Simulation summary

* MgZnLa2In2 [Cmme, orthorhombic]: GGA-PBEsol (remark: doubtful: it relaxed to a cell whose proportions differ from the given one's by over 8%) bulk modulus B 49 GPa
* Ir3Ni2 [R-3m, rhombohedral]: PET-OMat-S (machine-learned potential) bulk modulus B 272 GPa